Calculations on SrCaSi in Pnma with diffusion Monte Carlo on cohesion (with LDA's fixed nodes) yield a cohesive energy E_coh from diffusion quantum Monte Carlo of 3.20 eV per atom.
Calculations on delafossite CuAlO2 in R-3m with diffusion Monte Carlo on cohesion (with LDA's fixed nodes) yield a cohesive energy E_coh from diffusion quantum Monte Carlo of 5.28 eV per atom.
With diffusion Monte Carlo on cohesion (with LDA's fixed nodes), we obtain for orthorhombic Ca3AsN a cohesive energy E_coh from diffusion quantum Monte Carlo of 3.86 eV per atom.
Calculations on anti-Ruddlesden-Popper Ca4P2O with diffusion Monte Carlo on cohesion (with LDA's fixed nodes) yield a cohesive energy E_coh from diffusion quantum Monte Carlo of 4.25 eV per atom.
Calculations on Ca7Sb3ON in No. 63 with diffusion Monte Carlo on cohesion (with LDA's fixed nodes) yield a cohesive energy E_coh from diffusion quantum Monte Carlo of 3.91 eV per atom.
Calculations on α-SeO2 with diffusion Monte Carlo on cohesion (with LDA's fixed nodes) yield a cohesive energy E_coh from diffusion quantum Monte Carlo of 3.26 eV per atom.